First-principles data

DFT-PBEsol predicts that SnInAg₆ [P4/mmm, no. 123] has a lattice constant a of 4.156 Å, a lattice constant c of 8.315 Å, a density of 10.18 g/cm³, a mean distance to the nearest neighbour of 2.932 Å, a shortest distance from In to its first shell of neighbours of 2.930 Å and a longest distance from In to its first shell of neighbours of 2.939 Å.
DFT-PBEsol gives NiCo₂Fe₃ [P3̄m1, no. 164] (under biaxial strain of +0.75% in the (0001) plane) a lattice constant a of 3.986 Å, a lattice constant c of 4.823 Å, a density of 8.609 g/cm³, a mean distance to the nearest neighbour of 2.410 Å, a shortest distance from Ni to its first shell of neighbours of 2.412 Å and a longest distance from Ni to its first shell of neighbours of 2.446 Å.
DFT-PBEsol predicts that Mg2GeO2S2 [Cm] (+2.4% biaxial strain in the (001) plane) has a lattice constant a of 11.87 Å, a lattice constant b of 6.862 Å, a lattice constant c of 5.410 Å, a density of 3.277 g/cm³, a mean distance to the nearest neighbour of 2.021 Å and a shortest distance from Mg to its first shell of neighbours of 2.106 Å.
In the lab, Y (hcp, P63/mmc) at ambient pressure shows a density of 4.48 g/cm³ (293 K). DFT-PBEsol gives Y [P6₃/mmc, no. 194] (external pressure of 6 GPa) a lattice constant a of 3.437 Å, a lattice constant c of 5.404 Å, a density of 5.340 g/cm³, a mean distance to the nearest neighbour of 3.352 Å and a shortest distance from Y to another atom of 3.352 Å.
DFT-PBE gives In2Ga2SbP3 [Cmm2] a lattice constant a of 8.287 Å, a lattice constant b of 8.370 Å, a lattice constant c of 5.948 Å, a density of 4.699 g/cm³, a mean distance to the nearest neighbour of 2.502 Å and a shortest distance from P to its first shell of neighbours of 2.437 Å.
Experiment gives MnS (α, Fm-3m) at ambient pressure a density of 3.99 g/cm³ (pycnometry). DFT-PBEsol predicts that MnS [P6₃/mmc, no. 194] (external pressure of 10 GPa) has a lattice constant a of 3.177 Å, a lattice constant c of 5.493 Å, a density of 6.019 g/cm³, a mean distance to the nearest neighbour of 2.291 Å, a shortest distance from S to its first shell of neighbours of 2.291 Å and a longest distance from S to its first shell of neighbours of 2.291 Å.
PBE+U gives Zn₂₃Gd₆Ge [Fm3̄m, no. 225] a lattice constant a of 12.94 Å.
DFT-PBEsol gives Fe₃Co [P4/mmm, no. 123] (under biaxial strain of -1.5% in the (001) plane) a lattice constant a of 2.754 Å, a lattice constant c of 5.724 Å, a density of 8.659 g/cm³, a mean distance to the nearest neighbour of 2.415 Å, a shortest distance from Co to its first shell of neighbours of 2.412 Å and a longest distance from Co to its first shell of neighbours of 2.412 Å.
DFT-r2SCAN predicts that In2AlAs2Sb [Imm2] (-1.2% uniaxial strain along [001]) has a lattice constant a of 4.330 Å, a lattice constant b of 4.362 Å, a lattice constant c of 18.15 Å, a density of 5.119 g/cm³, a mean distance to the nearest neighbour of 2.603 Å and a shortest distance from Al to its first shell of neighbours of 2.519 Å.
DFT-PBEsol predicts that Mg₂Li₂CO [R3m, no. 160] (external pressure of 3 GPa) has a lattice constant a of 3.630 Å, a lattice constant c of 17.18 Å, a density of 2.299 g/cm³, a mean distance to the nearest neighbour of 2.127 Å, a shortest distance from C to its first shell of neighbours of 2.033 Å and a longest distance from C to its first shell of neighbours of 2.179 Å.
DFT (LDA) predicts that KTlTeCl6 [P42/mmc] (at 4.5 GPa) has a lattice constant a of 6.637 Å, a lattice constant c of 9.382 Å, a density of 4.691 g/cm³, a mean distance to the nearest neighbour of 2.665 Å, a shortest distance from K to its first shell of neighbours of 3.312 Å and a longest distance from K to its first shell of neighbours of 3.321 Å.
In experiments on PdSe2 (distorted pyrite-type orthorhombic, Pbca), the density is 6.77 g/cm³. DFT-PBEsol gives PdSe2 [Pa-3] a lattice constant a of 6.152 Å, a density of 7.540 g/cm³, a mean distance to the nearest neighbour of 2.495 Å, a shortest distance from Pd to its first shell of neighbours of 2.571 Å and a longest distance from Pd to its first shell of neighbours of 2.571 Å.